Simulation summary

1. Ga7InP5As3 [No. 8]: PET-OMAD-S (machine-learned potential) shear modulus (Hill average) 39.05 GPa, Young's modulus (Hill average) 98.90 GPa, Poisson's ratio (Hill average) 0.267, Vickers hardness (empirical estimate) 5.896 GPa
2. Ga3In4As7 [No. 8], aluminum on the indium site (site 3 of 4), 1 of 12 replaced: r2SCAN lattice constant a 18.16 Å, lattice constant b 4.167 Å, lattice constant c 10.22 Å, mean distance from the doped site to its 4 nearest neighbours 2.470 Å, change in volume per atom -1.069 %
3. ilmenite-type ZnGeO3 [R-3]: PBEsol density 6.229 g/cm³, mean distance to the nearest neighbour 1.903 Å, lattice constant a 4.984 Å, lattice constant c 13.83 Å, mean distance from Ge to its 6 nearest neighbours 1.911 Å; vs experimental value: a = 4.957, c = 13.86 Å (ilmenite type, high-pressure phase)
4. Pd9V2Y [No. 123], neutral yttrium antisite on the vanadium site, periodic cell with 24 atoms: PBEsol (remark: doubtful: the cell, or its vacuum, may be too small for this result) mean outward shift of the defect site's first shell of neighbours 0.069 Å
5. Ta3V2N5 [P-6m2], neutral Ta vacancy (site 1 of 2), 40-atom cell: HSE06 density of states within about 0.4 eV of the Fermi level 0.120 states/eV per atom
6. Al3Ni3Co [No. 44], (100) surface plane, 4.0 Å thin film: r2SCAN surface energy 2.11 J/m2
7. AgFe2S3 [No. 14]: PBEsol (remark: doubtful) shortest distance between two atoms 2.103 Å
8. HgSb2SeSCl2 [No. 8]: PBEsol (remark: doubtful) mean electronic relative permittivity 10.40, long-wavelength refractive index (mean over directions) 3.225
9. AlFeGe [No. 107], neutral aluminum antisite on the iron site, 27-atom supercell, elemental reference states: r2SCAN formation energy 2.38 eV
10. InPt6Sc [No. 123], germanium on the indium site, 1 of 4 replaced: MACE-MPA-0 (machine-learned potential) substitution energy 0.39 eV
11. InLa2Ge [No. 38], (110) surface plane, 9.4 Å thin film: r2SCAN+SOC density of states within about 0.2 eV of the Fermi level 0.798 states/eV per atom
12. Al6Ga3Zn2 [No. 166], neutral vacant aluminum site (next to 9 Al and 3 Zn), 44-atom supercell, elemental reference states: PBEsol formation energy 0.76 eV
13. Ga2PdPtLa [No. 129]: PET-OMat-S (machine-learned potential) lowest optical phonon at the zone centre (negative if imaginary) 50.71 cm⁻¹
14. Mo2WNb3 [No. 65], neutral vacant niobium site (next to 6 Mo and 2 Nb), periodic cell with 24 atoms: r2SCAN mean outward shift of the defect site's first shell of neighbours -0.039 Å, largest shift of a host atom 0.083 Å
15. LaCuO3 [P21/c]: SevenNet-0 (machine-learned potential) formation energy -1.96 eV/atom
16. Sn2CuPd [No. 164], (11-20) surface plane, 4.1 Å thin film: PBEsol surface energy 1.03 J/m2